{"compound": "polar orthorhombic (Pca21) Hf0.5Zr0.5O2 with Sc on 6.25% of the cation sites and compensating vacancies on 1.56% of the O sites", "system": "(111) film at -3% biaxial strain, one quasi-random Hf15Zr15Sc2O63 cell", "method": "r2SCAN+rVV10", "effective coordination number of Sc": 6.3, "average length of bonds to Sc [Å]": 2.114, "effective coordination number of Hf": 6.7, "average length of bonds to Hf [Å]": 2.107, "effective coordination number of Zr": 6.7, "average length of bonds to Zr [Å]": 2.120}